Task: estimate the r2SCAN result for K2 S4 Zn3 (P-4m2).
Answer: net magnetic moment μ 0.00 μ_B/atom